## thermal ALD of Mo on Mo(110) from Mo(PF3)6, then CH3CH2I, then H2, doses: 10 Pa for 2 s then 100 Pa for 10 s then 100 Pa for 10 s, with 5 s purges
a mean-field microkinetic model on r2SCAN+rVV10//rev-vdW-DF2 (worse than guessing on published processes) results
remark: this model missed its lab check; no growth of Mo, with solid MoC favoured; that may be false, as this functional puts deposition too far uphill
net per-cycle Mo growth at 100 °C: 0.00 atoms/nm²
net per-cycle Mo growth at 200 °C: 0.00 atoms/nm²
net per-cycle Mo growth at 300 °C: 0.00 atoms/nm²
net per-cycle Mo growth at 400 °C: 0.00 atoms/nm²